* ScZnAlO4 [R3m]: GGA-PBEsol incompressibility 168 GPa
* lanthanum copper oxysulfide(100) [P4/nmm], slab thickness = 7.9 Å: HSE06 hybrid DFT ionisation energy 4.59 eV
* K6Au2Si3Ge5 [Pm]: PET-MAD-S 1.6 (machine-learned potential) vt (polycrystal) 1.790 km/s, Debye temperature from elastic wave velocities 191.2 K
* Sb4Se3Te3 [C2/m], two-dimensional (2D) nanosheet, 2 ML: rev-vdW-DF2 ionisation energy 5.16 eV
* Zr2NbC2N [P-3m1], point defect W_Nb, sublattice concentration 1/4: r2SCAN meta-GGA unit-cell edge length a 3.249 Å, c 7.882 Å, average distance from the impurity site to the 6 nearest atoms 2.247 Å, volume change per atom -0.885 %
* Hf2ZrSe3S3, two-dimensional (2D) nanosheet: WC (remark: doubtful) electron affinity χ 5.27 eV
* dipotassium triselenide [Cc]: PBE0@PBE theoretical widest DOS gap near the Fermi level EF 1.975 eV, theoretical HOMO-LUMO energy gap ΔEHL 1.975 eV
* Ga2SeS [P3m1], two-dimensional (2D) nanosheet, 1-layer: PBE+D3(BJ) (remark: doubtful) ionisation energy 5.92 eV
* TaMoSSe3 [P3m1], point defect V_Se[0] (site 2 of 3), 24-atom supercell, elemental reference states: PET-OMAD-S (machine-learned potential) (remark: doubtful: it includes the strain energy of another functional's geometry) formation energy 2.70 eV
* InAlSbBi [R3m]: SevenNet-0 (machine-learned potential) Hill shear modulus 11.56 GPa, isotropic Young's modulus in the Voigt–Reuss–Hill (VRH) scheme 31.30 GPa, C11 54.64 GPa, C12 28.91 GPa, C13 25.94 GPa, C33 51.36 GPa
* Ni2Cu5 [C2/m], (100) surface, 4.0 Å film: AM05 (remark: doubtful: it includes the strain energy of another functional's geometry) surface energy γ 2.56 J m⁻²
* ZnHgSSe(11-20) [P3m1], slab thickness = 6.2 Å: PBE+D3(BJ) theoretical energy gap 1.60 eV
* CdZnTe2(11-20) [R3m], slab thickness = 4.5 Å: PBE0@PBE electron affinity χ 2.79 eV
* monoclinic tungsten diphosphide(100), slab thickness = 3.7 Å: GGA-PBEsol avg. NN distance rNN 2.422 Å, film thickness (nucleus to nucleus) 1.907 Å, minimum nearest-neighbour distance 2.416 Å
* Sb4SeTe5 [C2/m], two-dimensional (2D) nanosheet, 2 ML: PET-OMat-S+D3(BJ) (machine-learned potential) cleavage energy 0.40 J m⁻²
* diamond cubic Si [Fd-3m], neutral Li interstitial, 54-atom cell, from the pure elements: revPBE formation energy 0.42 eV
* In6P4SbAs [C222]: PET-OMAD-S (machine-learned potential) Hill shear modulus 26.17 GPa, isotropic Young's modulus in the Voigt–Reuss–Hill (VRH) scheme 68.15 GPa, maximum zone-centre phonon frequency ω_max of the modelled cell 315.8 cm^-1, alloy formation enthalpy from the I-4m2 parent compounds In3P2As and In3P2Sb 2.643 meV per atom, ν_VRH 0.302, Vickers hardness HV from an empirical formula 3.951 GPa
* HgCd2SeTe2(100) [I-4m2], slab thickness = 6.9 Å: MACE-MPA-0 (machine-learned potential) surface energy γ 0.17 J m⁻²
* 3R-tungsten disulphide [R3m], two-dimensional (2D) nanosheet, 1-layer: DFT-LDA enthalpy of formation -1.03 eV per atom
* Zr3TiGe4Si4 [C222]: GGA-PBEsol atomic volume 16.4 Å3/atom
* VGeO4 [Cmmm], (010) surface, 6.4 Å film: GGA-PBE max. atomic spin moment ms 1.021 μ_B
* TiCuAl(11-20) [P3m1], slab thickness = 4.2 Å: EAM (force field) surface energy γ 1.47 J m⁻²
* anatase HfO2 [I41/amd], neutral Hf vacancy, 30-atom cell: GGA-PBEsol average outward displacement of the defect's nearest neighbors 0.193 Å, greatest distance moved by any host atom 0.250 Å
* MgZn3S4(11-20) [P3m1], slab thickness = 3.8 Å: GGA-PBEsol avg. NN distance rNN 2.259 Å, film thickness (nucleus to nucleus) 2.429 Å, minimum nearest-neighbour distance 2.241 Å